First-principles data

Q: What does transition-state theory on HSE06-D3(BJ)//r²SCAN+rVV10 give for the reaction O-H* + MoCp2H2 → O-MoH(C5H5)2* + H2 (MoCp2H2 = bis(cyclopentadienyl)dihydridomolybdenum) at a full inhibitor layer of (dimethylamino)trimethylsilane (bound by SiMe3(NMe2) + H* → SiC3H9* + C2H7N; 2.8 per nm²) on amorphous SiO₂ with 4.1 OH per 100 Å² of surface (1.45 nm² cell, gas at 10 Pa) (remark: not checked against measurements; from a constrained structure, not a true saddle; one patch of a glass that a learned potential made; the slab has a lower form; with estimated vibrations)?
A: The common logarithm of the net per-site reaction rate in s⁻¹ at 150 °C, competition from other reactions ignored is -39.2, the common logarithm of the net per-site reaction rate in s⁻¹ at 250 °C, competition from other reactions ignored is -31.8 and the common logarithm of the net per-site reaction rate in s⁻¹ at 350 °C, competition from other reactions ignored is -26.7.

Task: estimate the transition-state theory on rev-vdW-DF2//r²SCAN+rVV10 result for the reaction O-H* + SiH3(nBu) → O-SiH2(nBu)* + H2 (SiH3(nBu) = butylsilane) on amorphous Al₂O₃ with 7.2 OH per 100 Å² of surface (1.11 nm² cell, gas at 10 Pa) (remark: this method missed its lab check on sticking probabilities; a higher saddle may lie on the way; includes a surface proton's move; one patch of a glass that a learned potential made; the slab has a lower form).
Answer: common logarithm of the net per-site reaction rate in s⁻¹ at 150 °C, competition from other reactions ignored -4.8, common logarithm of the net per-site reaction rate in s⁻¹ at 250 °C, competition from other reactions ignored -4.4, common logarithm of the net per-site reaction rate in s⁻¹ at 350 °C, competition from other reactions ignored -4.1 and common logarithm of the net per-site reaction rate in s⁻¹ at 450 °C, competition from other reactions ignored -3.8

Q: What does transition-state theory on ωB97M-V//r²SCAN+rVV10 give for the reaction AlH3(NMe3) → AlH3* + NMe3 (AlH3(NMe3) = trihydrido(trimethylamine)aluminium) on non-crystalline Si₃N₄ with 4.3 surface NH₂ and 4.3 surface NH per square nanometer (1.16 nm² cell, gas at 10 Pa) (remark: r2SCAN+rVV10 missed its lab check on sticking probabilities; its edge-sharing tetrahedra may be unusually reactive; one patch of a glass that a learned potential made; the saddle may be that of another motion; the slab has a lower form)?
A: The common logarithm of the net per-site reaction rate in s⁻¹ at 150 °C, competition from other reactions ignored is 4.4, the common logarithm of the net per-site reaction rate in s⁻¹ at 250 °C, competition from other reactions ignored is 4.4, the common logarithm of the net per-site reaction rate in s⁻¹ at 350 °C, competition from other reactions ignored is 4.3 and the common logarithm of the net per-site reaction rate in s⁻¹ at 450 °C, competition from other reactions ignored is 4.2.

Q: What does transition-state theory on r²SCAN+rVV10 give for the reaction Hf(OtBu)4 → C16H35HfO4* + H* (by C-H scission; Hf(OtBu)4 = tetrakis(tert-butoxo)hafnium) at a full inhibitor layer of acetylacetone (enol) (bound by Hacac → C5H7O2* + ½ H2; 2.5 per nm²) on bare Ru(0001) (1.57 nm² cell, gas at 10 Pa) (remark: not checked against measurements; assumes that the H is carried off; the inhibitors move aside, over an unknown barrier; with estimated vibrations)?
A: The common logarithm of the net per-site reaction rate in s⁻¹ at 150 °C, competition from other reactions ignored is -13.3, the common logarithm of the net per-site reaction rate in s⁻¹ at 250 °C, competition from other reactions ignored is -11.8 and the common logarithm of the net per-site reaction rate in s⁻¹ at 350 °C, competition from other reactions ignored is -10.8.

Q: What does transition-state theory on rev-vdW-DF2//r²SCAN+rVV10 give for the reaction [C6H5N]H* + HfCp2Me2 → [C6H5N]Hf(C5H5)2Me* + CH4 (HfCp2Me2 = bis(cyclopentadienyl)dimethylhafnium) at a full inhibitor layer of aniline (bound by aniline → C6H6N* + ½ H2; 2.0 per nm²) on clean W(110) (1.48 nm² cell, gas at 10 Pa) (remark: not checked against measurements; with estimated vibrations)?
A: The common logarithm of the net per-site reaction rate in s⁻¹ at 150 °C, competition from other reactions ignored is -2.8, the common logarithm of the net per-site reaction rate in s⁻¹ at 250 °C, competition from other reactions ignored is -3.0 and the common logarithm of the net per-site reaction rate in s⁻¹ at 350 °C, competition from other reactions ignored is -3.2.

Task: estimate the transition-state theory on r²SCAN+rVV10 result for the reaction O-H* + HfCp2Cl2 → O-Hf(C5H5)Cl2* + CpH (HfCp2Cl2 = dichlorobis(cyclopentadienyl)hafnium) on amorphous HfO₂ with 6.7 OH per 100 Å² of surface (1.19 nm² cell, gas at 10 Pa) (remark: this method missed its lab check on sticking probabilities; one patch of a glass that a learned potential made; with estimated vibrations).
Answer: common logarithm of the net per-site reaction rate in s⁻¹ at 150 °C, competition from other reactions ignored 3.7, common logarithm of the net per-site reaction rate in s⁻¹ at 250 °C, competition from other reactions ignored 3.6, common logarithm of the net per-site reaction rate in s⁻¹ at 350 °C, competition from other reactions ignored 2.8 and common logarithm of the net per-site reaction rate in s⁻¹ at 450 °C, competition from other reactions ignored 2.1